Simulation summary

wolframite-type NiMoO4 (P2/c), +1.6% uniaxial strain along [010]; PBEsol+U; magnetic moment: 0.33 μB per atom
trigonal CsKRhF6 (P3m1); DFT-HSE06; magnetic moment: 0.11 μB per atom
hexagonal CoPd5 (P-6m2), (0001) plane strained biaxially by +0.8%; DFT-PBEsol; magnetic moment: 0.62 μB per atom
rhombohedral NiPtF6 (R-3); DFT-HSE06; magnetic moment: 0.25 μB per atom; vs measured: saturation moment per atom 0.136 μB (LiSbF6 type, 4.2 K, magnetization vs 1/H)
monoclinic Ru2Co3Ni (Pm), external pressure of 4.5 GPa; optPBE-vdW; magnetic moment: 0.75 μB per atom
orthorhombic VSi2C3 (Cmc21); DFT-PBEsol; magnetic moment: 0.14 μB per atom
Nb3MnFe2 (P4/mmm); DFT (LDA); magnetic moment: 0.29 μB per atom
rhombohedral YbFe2O4 (R-3m); DFT-r2SCAN (remark: 4f moments left out); magnetic moment: 1.42 μB per atom
tetragonal Ni8Si (I4/mmm); DFT-HSE06; magnetic moment: 0.62 μB per atom
Mn3Zn (R-3m); DFT-PBEsol; magnetic moment: 0.20 μB per atom
orthorhombic Fe13Ga3 (Amm2); TASK; magnetic moment: 2.21 μB per atom
tetragonal Co4Ga (I4/m); DFT-PBEsol; magnetic moment: 1.04 μB per atom
hexagonal RhCo3 (P-6m2), constrained to the FeCo3 lattice; DFT-PBEsol; magnetic moment: 1.28 μB per atom
hexagonal FePdS2 (P-6m2), external pressure of 8 GPa; HISS (remark: doubtful); magnetic moment: 0.75 μB per atom
tetragonal FePdMg2N (P4/mmm); PBEsol+SOC; magnetic moment: 0.03 μB per atom
tetragonal Rb2FeF5 (P4/mmm), ε_[001] = +1.5%, uniaxial; DFT-r2SCAN; magnetic moment: 0.00 μB per atom